Mo1 Se1 Te3 W1 (P3m1), +0.5% (0001) biaxial strain; GW (G0W0@PBEsol); calculated bandgap: 0.91 eV
Ge1 Si5 (Cm), +1.2% (001) biaxial strain; LDA; calculated bandgap: 0.32 eV
Sr2PdWO6 (Fm-3m); PET-OMat-S (machine-learned potential); polycrystalline longitudinal elastic wave velocity v_l: 5.365 km s⁻¹; transverse wave speed c_T in a polycrystalline solid: 2.743 km s⁻¹; elastic Debye temperature θ_D: 382.1 K
CdCu3S2Se2 (P3m1), at 8 GPa; PBE; cell volume per atom: 19.0 Å³/atom
Ni1 P1 Se3 (R3), +0.75% (0001) biaxial strain; rev-vdW-DF2 (remark: doubtful: the gap is so narrow that the bands may be inverted); harmonic average of the effective mass of holes over crystal directions: 0.833 m0
MgZnO2 (Pmn21), +1% uniaxial strain along [010]; PBE; a-axis length: 3.286 angstrom; lattice parameter b: 5.609 angstrom; c: 5.575 angstrom; volumetric mass density: 3.933 g/cc; mean nearest-neighbour distance: 1.970 angstrom; minimum first-shell coordination distance d_min of O: 1.969 angstrom
spinel Y2CdSe4 (Fd-3m); HSE06@PBE; calculated bandgap: 1.48 eV
Ge1 O3 Sn1 (Amm2), at 7.5 gigapascals; GW (G0W0@LDA); calculated direct band gap: 4.593 eV